First-principles data

Calculations on KCuSe in P63/mmc with strained cells' stresses (r2SCAN+rVV10) yield an input longitudinal modulus for the AMSET calculation of 78 GPa.
Calculations on Sn$_2$O$_3$ in R$\bar{3}$, rhombohedral (temperature: 300, carriers: holes, doping: 19) with strained cells' stresses (r2SCAN+rVV10) yield an input longitudinal modulus for the AMSET calculation of 71 GPa.